First-principles data

According to rev-vdW-DF2, the decomposition of surface-bound SiH4 to surface-bound SiH3 and H on Mo(110) with 10.7 coadsorbed Si atoms per nm² (in-plane cell area 1.12 nm²) (remark: this method missed its lab check on clean surfaces' barriers; it binds differently on the clean surface; the clean surface's value is doubtful) has an energy of the transition state less that on the clean surface, both relative to the gas of 2.48 eV.